[r2SCAN+rVV10] initially bare Ir(111), after adsorbing 3.9 I per nm², 0.76 nm² cell (remark: from a provisional projection): avg. ICOHP (Ir–Ir back bonds, intact), before modification, surface Ir binding 1 added I = -1.53 eV, final-state average ICOHP of the unbroken back bonds to Ir of surface Ir atoms having 1 added I neighbors = -1.47 eV